With DD-PBE0, we obtain for neutral antisite Zr on the Hf sublattice in hafnium zirconate (HfZrO$_4$) [I4$_1$/amd, no. 141] (supercell size: 24 atoms) a calculated widest gap near the Fermi level of 5.154 eV and a calculated gap between filled and empty levels of 5.154 eV. With PBEsol, we obtain for CsNaCuP [P2$_1$/m, no. 11] (remark: doubtful) a mean electronic relative permittivity of 8.293 and a long-wavelength refractive index (mean over directions) of 2.880. With HSE06, we obtain for a Ni$_2$Cu$_7$(10$\bar{1}$0) slab [P$\bar{3}$1m, no. 162] (film thickness 11.2 Å) (remark: doubtful: it includes the strain energy of another functional's geometry) a surface energy of 1.79 J/m². With HSE06, we obtain for Mg$_3$CdSeTe$_3$ [Amm2, no. 38] a volume of 32.2 Å³ per atom. With r2SCAN, we obtain for the (001) surface of BaAgVTe3 [P21/m] (9.5 Å film) a net magnetic moment of 0.33 μB per atom. Calculations on the neutral Ni vacancy (site 3 of 3) in Fe$_2$Pt$_3$Ni$_3$ [Pmmm, no. 47] (supercell size: 32 atoms) with r²SCAN+rVV10 yield a density of states within about 0.4 eV of the Fermi level of 0.598 states/eV per atom, a spin polarisation near the Fermi level of -54.69 %, a net spin moment of the cell of 40.99 μB and a largest spin moment on one atom of 3.448 μB. Calculations on La$_4$CoCl$_5$ [C2/m, no. 12] with PBEsol yield a formation energy of -1.70 eV per atom. Calculations on H incorporated on the O sublattice (site 5 of 8) in BaHf$_2$O$_5$ [C2/m, no. 12] (1 out of 30) with r²SCAN+D3(BJ)-ATM yield a calculated widest gap near the Fermi level of 3.562 eV and a calculated gap between filled and empty levels of 0.000 eV. With r2SCAN, we obtain for Hf$_4$PdCu [P4/mmm, no. 123] a lattice constant a of 3.198 Å and a lattice constant c of 11.10 Å. With r2SCAN, we obtain for a neutral N interstitial in Hf$_4$TiCrC$_4$ [C2/m, no. 12] (vs. pure elements, 30 atoms/cell) (remark: doubtful) a formation energy of -3.41 eV. Calculations on a Sr$_2$MnO$_3$Cl(100) slab [P4/nmm, no. 129] (film thickness 5.8 Å) with LDA (remark: doubtful: it includes the strain energy of another functional's geometry) yield a surface energy of 1.18 J/m². With r²SCAN+D3(BJ), we obtain for Bi$_6$SeS$_5$Te$_3$ [Cm, no. 8] a formation energy of -0.41 eV per atom.